| Formula | Symmetry | Case | Theory | Remark | Result |
|---|---|---|---|---|---|
| La5Si2Bi2 | Cmce | (100) surface, ending in Bi over 2 La | r2SCAN+rVV10 | - | directionally averaged tensile surface stress 0.4 N/m |
| chalcopyrite AgGaSe$_2$ | - | interstitial Se (Se$_\text{i}$) | DD-RSH-CAM | - | (0/+1) donor level above the valence band 0.44 eV; (0/+1) donor level below the conduction band 1.45 eV |
| barium bismuth scandium oxide Ba$_2$BiScO$_6$ | Fm-3m, No. 225 | (1 1 0) face, terminated by a half layer of O, with Ba$_2$BiScO$_2$ beneath | r²SCAN | - | height of occupied surface states above the valence-band maximum (VBM) 0.38 eV; bulk CBM minus lowest unoccupied surface-state energy 0.54 eV; directionally averaged tensile surface stress 0.0 N/m |
| La4Zr3O12 | P1 | Ni on Zr's site, site 1a at 0.84 0.7 0.46 | r2SCAN with HSE06 band edges | - | number of unpaired electrons in the -3 charge state 1; number of unpaired electrons in the -4 charge state 0.00 |
| YbVO4 | I41/amd | (110) surface, ending in 2 O over YbV | r²SCAN | - | γ$_{surf}$ 0.93 J m⁻² |
| yttrium palladium germanide YPd$_2$Ge$_2$ | I4/mmm, No. 139 | (1 0 1) face, Y-terminated, with Pd beneath | r²SCAN | - | WF 2.72 eV |
| As$_4$Ca$_5$P$_4$ | C2/m, No. 12 | (0 1 0) face, Ca-terminated, with CaAs$_2$ beneath | r²SCAN | - | γ$_{surf}$ 0.64 J m⁻² |
| monoclinic Al$_3$B$_4$O$_{12}$Pr | - | (0 0 1) face, O-terminated, with O and Al beneath and, on the other side, O-terminated, with O and B beneath | r²SCAN | - | averaged surface energy E$_{surf}$ 1.00 J m⁻²; height of occupied surface states above the valence-band maximum (VBM) 0.89 eV; average of the principal surface stresses (mean of both faces, tension positive) 3.0 N/m |
| Ag2ZnSnTe4 | I-4 | Ag vacancy, site 2a at 0 0 0, in the growth that favours it most | r2SCAN+rVV10 with HSE06 band edges | - | formation energy for E$_F$ in the middle of the band gap 0.15 eV |
| strontium yttrium oxide SrY$_2$O$_4$ | Fd-3m, No. 227 | substitutional La impurity at the Sr site (LaSr), in the growth limit that most favours this defect | r2SCAN with HSE06 band edges | further charges may be stable | formation energy at the VBM for charge state +1 -4.24 eV |
| corundum Al$_2$O$_3$ | - | interstitial Pt diffusion, charge state 0 | HSE06 | r2SCAN's barrier changed by +0.32 eV from the smaller supercell to the larger, so it may not be converged in the cell's size; r2SCAN's value in the smaller cell, where this and the later corrections are taken, differs from the larger cell's by 0.31 eV; this method missed its lab check | 3D migration barrier 1.21 eV |
| Y2MgSe4 | Fd-3m | interstitial Y | r2SCAN+rVV10 with HSE06 band edges | further charges may be stable | 0–0 transition energy for hole capture starting from charge state +2 1.60 eV; Franck–Condon shift for hole capture at charge +2 0.22 eV; peak emission energy E$_{em}$ for hole capture at charge +2 (if radiative) 1.37 eV; emission linewidth at room temperature for hole capture by the +2 charge state 0.25 eV |
| Cu2CdSnSe2S2 | C2 | Co on Sn's site, in the growth that favours it most | r2SCAN with HSE06 band edges | - | formation energy at the VBM for charge state -1 1.50 eV; formation energy at the VBM for charge state -2 2.47 eV |
| Ba4GeSiS8 | Pmc21 | (110) surface, ending in 2 Ba over S | r2SCAN+rVV10 | - | γ$_{surf}$ 0.57 J m⁻² |
| ScInTe3 | Cmc21 | Te vacancy, site 4a at 0 0.06 0.75 | r2SCAN+rVV10 with HSE06 band edges | further charges may be stable | (0/+2) transition level above the valence band 0.04 eV; (0/+2) transition level below the conduction band 1.12 eV |
| praseodymium manganese silicide PrMn$_2$Si$_2$ | I4/mmm, No. 139 | (1 0 1) face, Pr-terminated, with Mn beneath and, on the other side, Mn-terminated, with Si beneath | r²SCAN | - | averaged surface energy E$_{surf}$ 1.63 J m⁻²; average of the principal surface stresses (mean of both faces, tension positive) 0.5 N/m |